DFT results

With r2SCAN, we obtain for rhombohedral Ca1 Mg1 O6 Ti2 (space group R3) a density of 3.84 g/cc, a signed distance to the hull of all other phases (positive above) of 33 meV/atom and a cohesive energy per atom of 6.33 eV atom⁻¹.
With r2SCAN, we obtain for monoclinic Al1 Ca4 Cu3 (space group Cm) a density of 3.14 g/cc, a signed distance to the hull of all other phases (positive above) of 60 meV/atom, a cohesive energy per atom of 3.07 eV atom⁻¹ and an electronic density of states at the Fermi level N(E_F) of 0.62 per eV per atom.
With r2SCAN, we obtain for cubic ordered In₀.₈₇₅Al₀.₁₂₅P (space group F4̄3m) a density of 4.47 g/cc, a signed distance to the hull of all other phases (positive above) of 10 meV/atom and a cohesive energy per atom of 3.38 eV atom⁻¹.
Calculations on monoclinic Fe16 Hf6 Si7 (space group Cm) (spin-unpolarized) with r2SCAN yield a density of 9.91 g/cc, a cohesive energy per atom of 5.25 eV atom⁻¹ and an electronic density of states at the Fermi level N(E_F) of 0.994 per eV per atom.
Calculations on half-Heusler YPdSb with r2SCAN yield a density of 7.41 g/cc, a signed distance to the hull of all other phases (positive above) of -141 meV/atom and a cohesive energy per atom of 4.83 eV atom⁻¹.
Calculations on Y2Zr5Ir3 (space group Cmc21) with r2SCAN yield a density of 9.18 g/cc, a signed distance to the hull of all other phases (positive above) of 38 meV/atom, a cohesive energy per atom of 6.50 eV atom⁻¹ and an electronic density of states at the Fermi level N(E_F) of 0.96 per eV per atom.
Calculations on tetragonal Au2 O8 Sr5 (space group I4/mmm) with r2SCAN+rVV10 yield a density of 7.17 g/cc, a signed distance to the hull of all other phases (positive above) of -37 meV/atom and a cohesive energy per atom of 4.94 eV atom⁻¹.
With r2SCAN+rVV10, we obtain for tetragonal ordered In₀.₅Al₀.₅Te (space group I4/mcm) a density of 5.44 g/cc, a signed distance to the hull of all other phases (positive above) of -10 meV/atom and a cohesive energy per atom of 3.30 eV atom⁻¹.
With r2SCAN+rVV10, we obtain for LaGaSn (space group P3m1) a density of 6.79 g/cc, a signed distance to the hull of all other phases (positive above) of -21 meV/atom, a cohesive energy per atom of 4.41 eV atom⁻¹ and an electronic density of states at the Fermi level N(E_F) of 0.04 per eV per atom.
With r2SCAN, we obtain for tetragonal Ta4 W1 (space group I4/m) a density of 17.15 g/cc, a signed distance to the hull of all other phases (positive above) of 1 meV/atom, a cohesive energy per atom of 8.01 eV atom⁻¹ and an electronic density of states at the Fermi level N(E_F) of 1.01 per eV per atom.
With HSE06, we obtain for tetragonal As1 Nd1 O1 Zn1 (space group P4/nmm) a density of 6.72 g/cc and a signed distance to the hull of all other phases (positive above) of -78 meV/atom.
Calculations on trigonal Al2 Ir1 O6 (space group P321) with r2SCAN+rVV10 yield a density of 6.74 g/cc and a cohesive energy per atom of 5.72 eV atom⁻¹.